Calculated properties

Task: estimate the DFT (r2SCAN) result for a K atom occupying a Si lattice site in orthorhombic TiSi2 (titanium disilicide) (space group Cmcm) (most favorable crystallographically distinct site) (remark: not checked against measurements).
Answer: heat of solution of potassium (references: bulk K and bulk Si) 5.47 eV